When a (100)-oriented surface of orthorhombic ZnSiN2 is calculated with DD-RSH-CAM, as a correction to r²SCAN, the EA (DD-RSH-CAM) is 1.83 eV and the IP (DD-RSH-CAM, most stable surface) is 7.34 eV.
When a (110)-oriented surface of NaAlTe2 (I4/mcm, #140) is calculated with DD-RSH-CAM, as a correction to r²SCAN (remark: edges about 1.7 eV deeper on a face of like energy), the EA (DD-RSH-CAM) is 2.16 eV and the IP (DD-RSH-CAM, most stable surface) is 4.55 eV.
We ran DD-RSH-CAM, as a correction to r²SCAN on the (001) surface of orthorhombic Sr2Ge (Pnma) (remark: about 0.3 eV less on a face of like energy) and found that its EA (DD-RSH-CAM) is 1.79 eV and its IP (DD-RSH-CAM, most stable surface) is 2.54 eV.
We ran DD-RSH-CAM, as a correction to r²SCAN on a (100)-oriented surface of In2Sn2O7 (Fd-3m, #227) (remark: a learned potential puts a cut that couldn't be used 0.48 J/m² lower; the crystal distorts in a learned potential) and found that its EA (DD-RSH-CAM) is 4.93 eV and its IP (DD-RSH-CAM, most stable surface) is 7.91 eV.